Simulation summary

| Formula | Case | Method | Remark | Calculated pre-kick E_gap of the slab [eV] |
|---|---|---|---|---|
| fluorinated bixbyite In2O3(111), with 10.1 F per nm² | recoil ejection of F from the surface, F atom 0.39 Å below the topmost atom, with 2 F-In bonds to the surface, recoil along the outward surface normal, 1.78 nm² cell, 0 K | r2SCAN meta-GGA | on a coarse k-mesh that may miss the band edges | 1.49 |